Computed values

compound, space group, case, functional, result, experimental value
Ba2VBr6, "P21/c, No. 14", -, r2SCAN+rVV10, calculated energy gap 2.56 eV, -
Nd3GaO6, Cmc21, -, Boltzmann equation in r2SCAN, "wave-like tunneling fraction of the lattice thermal conductivity at room temperature from the Boltzmann transport equation with r2SCAN 7.52 %; lattice thermal conductivity anisotropy ratio κ_max/κ_min at room temperature (BTE, r2SCAN) 1.52; minimum over directions of the r2SCAN lattice thermal conductivity (LTC) at room temperature 3.82 W m-1 K-1; average phonon linewidth-to-frequency ratio at room temperature from the Boltzmann transport equation with r2SCAN 2.11 %; lattice thermal conductivity (κxx + κyy + κzz)/3 at room temperature (r2SCAN, BTE) 4.68 W m-1 K-1", -
Ta3NbS6, "P6322, No. 182", -, DFT (r2SCAN), calculated density 7.47 g cm⁻³; energy relative to the most stable decomposition products -22 meV/atom; cohesive energy (E_coh) 6.08 eV/atom, -
ZnAlON, Pmc21, -, DFT (r2SCAN), calculated minimum direct band gap 2.87 eV, -
NiAsO3, "P-31m, No. 162", -, r2SCAN+U, heat of formation -1.31 eV/atom, -
RuB2, P6/mmm, -, G0W0 from r2SCAN, "G0W0 quasiparticle lifetime of electrons 2 eV above the Fermi level 3.04 fs; electron λ_inel (2 eV, G₀W₀) 1.5 nm; electron λ_inel (5 eV, G₀W₀) 1.4 nm; G0W0 hole lifetime at 2 eV 2.0 fs; G0W0 hole inelastic mean free path at 2 eV 1.1 nm", -
Ca2Sn3O8, "C2/m, No. 12", "temperature: 300, mass of: Sn, mass: 47.9", "Boltzmann equation in PET-MAD, on a structure that the potential relaxed and DFT didn't, with Sn's mass set to 47.9", "average κL at room temperature (MLIP, BTE, one element's mass modified) 11.01 W m-1 K-1; phonon thermal conductivity κph in the best heat-conducting direction at room temperature with the mass of one atomic species altered (Boltzmann transport, machine learning interatomic potential) 12.88 W m-1 K-1; Boltzmann-transport lattice thermal conductivity κl along the poorest-conducting direction at room temperature from a machine-learned force field after mass substitution on one element 7.45 W m-1 K-1; κ_lat anisotropy (max/min) at room temperature from the phonon BTE using an ML potential, with mass substitution on one element 1.73; average κL at room temperature without isotope scattering (MLIP, BTE, one element's mass altered) 11.14 W m-1 K-1; mean relative phonon linewidth at room temperature (BTE, machine-learning potential, one element's mass changed) 1.19 %", -
MgZr5N6, "P-3m1, No. 164", -, "r2SCAN+rVV10, from the optical spectrum", Drude plasma energy ħω_p 5.39 eV, -
LaHfRh, P4/nmm, -, "Ziman's formula (on r2SCAN's electron-phonon coupling, with PBEsol's spin-orbit correction)", "temperature coefficient of the phonon-limited resistivity at room temperature (r2SCAN, with any spin-orbit correction) 0.343 % per K", -
SrSn3Se4, Pm, (110) surface, r2SCAN+rVV10, surface energy per unit area 0.46 J m⁻², -
Ba2Te3, I41md, -, DFT (r2SCAN), magnetization M 0.00 Bohr magnetons per atom, -
Hf4GaC3, "P63/mmc, No. 194", -, "r2SCAN, at 300 K with vibrations", "mean atomic volume at room temperature (r²SCAN, lattice vibrations included) 14.49 Å³ per atom", -
yttrium scandate, "Ibca, No. 73", -, DFT (r2SCAN), heat of formation -3.83 eV/atom, -
Zr2Ta2C3, "C2/m, No. 12", -, DFT (r2SCAN), calculated density 10.09 g cm⁻³; energy relative to the most stable decomposition products 7 meV/atom; cohesive energy (E_coh) 8.03 eV/atom; total DOS at the Fermi energy 0.29 per eV per atom, -
Hf4SnC3, "P63/mmc, No. 194", -, DFT (r2SCAN), calculated density 12.10 g cm⁻³; energy relative to the most stable decomposition products 1 meV/atom; cohesive energy (E_coh) 7.47 eV/atom; total DOS at the Fermi energy 0.28 per eV per atom, -
Sr4In2O7, "P21/c, No. 14", element: O, "r2SCAN, initial state alone", site-averaged O 1s BE (initial-state approximation) 526.29 eV; largest initial-state O 1s core-level shift between any two sites 1.28 eV, -
Cu8Be, I4/mmm, spin-orbit: if heavy, "phonons alone in r2SCAN, at 300 K", "phonon-limited electrical resistivity at room temperature 3.11 micro-ohm cm; electronic mean free path ℓ at room temperature from r²SCAN, with any spin–orbit coupling correction included 27.2 nm", -
SrGaGeH, "P3m1, No. 156", -, "HSE06 with spin-orbit coupling where it matters, over all directions", me* 0.27 mₑ, -
Rb4CuSi2O7, "P-1, No. 2", -, r2SCAN+U, heat of formation -2.32 eV/atom, -
wolframite-type scandium niobate, -, -, "Meep, on r2SCAN with the gap of HSE06", 193 nm extinction ratio as a wire-grid polarizer 39.2 dB; TM transmittance of the wire-grid polarizer at 193 nm 18 %, -
La5AlSi2O13, "P21/m, No. 11", -, DFT (r2SCAN), heat of formation -3.60 eV/atom, -
Hf3Sb, "I-4, No. 82", -, DFT (r2SCAN), calculated density 12.28 g cm⁻³; energy relative to the most stable decomposition products -46 meV/atom; cohesive energy (E_coh) 5.85 eV/atom; total DOS at the Fermi energy 0.55 per eV per atom, "density = 12.37 g/cm³ (Fe3P type, X-ray density, X-ray powder diffraction)"
zinc-blende ZnPo, -, -, "r2SCAN with the gap of HSE06, with independent particles", optical constant k of the film at 193 nm 2.27; index of refraction of the film at 193 nm 1.71, -
ThCu2Si2(1 1 6), "I4/mmm, No. 139", -, DFT (r2SCAN), surface energy per unit area 1.53 J m⁻², -